DFT results

At the transition-state theory on HSE06-D3(BJ)//r2SCAN+rVV10 level, pentakis(dimethylamido)tantalum adsorbed on a full inhibitor layer of bis(dimethylamino)dimethylsilane (bound by SiMe2(NMe2)2 + H* → SiC4H12N* + C2H7N; 2.1 per nm²), less one molecule per cell, on amorphous SiO₂ with 4.1 OH per 100 Å² of surface (supercell area 1.45 nm², p_gas = 10 Pa) (remark: not checked against measurements; one patch of a glass that a learned potential made; the reference layer relaxed to a lower form; the slab has a lower form; with estimated vibrations) shows a log10 of the equilibrium fractional coverage by the intact molecule, ignoring reactions (250 °C) of -7.4.
At the r2SCAN ΔSCF on r2SCAN+rVV10 geometries level, a Cl atom (in Cl3MoO; bonded to Mo) of reacted MoOCl4 (split into Cl3MoO (on Cu) and Cl (on Cu)) on bare Cu(111) slab (adsorbate coverage of 1.14 per nm²) (remark: not checked against measurements; other products may be lower; a charge-transfer final state, so the main line may lie higher) shows a core-level Cl 2p3/2 binding-energy shift (relative to Cl bonded to Mo in gaseous MoOCl4, after adding the adsorbate-free surface's work function) of -3.30 eV and a final-state (screening) part of the Cl 2p3/2 shift (relative to Cl bonded to Mo in gaseous MoOCl4, after adding the adsorbate-free surface's work function) of -1.96 eV.
According to PBE0-D3(BJ)//ωB97X-D3(BJ), gaseous MoF4(OH) (name: tetrafluoro(hydroxo)molybdenum) (remark: not checked against measurements) has a vertical ionization energy of 10.09 eV, a vertical electron affinity of 2.20 eV, an adiabatic electron affinity of 2.83 eV and an anion vertical detachment energy of 3.45 eV.
At the transition-state theory on rev-vdW-DF2//r2SCAN+rVV10 level, the reaction SiH(NMe2)3 → Si(NMe2)3* + H* (SiH(NMe2)3 = tris(dimethylamino)silane) at a full inhibitor layer of aniline (bound by aniline → C6H6N* + ½ H2; 2.0 per nm²) on W(110) (clean surface) (supercell area 1.48 nm², p_gas = 10 Pa) (remark: not checked against measurements; with estimated vibrations) shows a log10 of the reverse rate constant in s⁻¹ (250 °C) of 8.4 and a log10 of the reaction probability per collision (250 °C) of -6.7.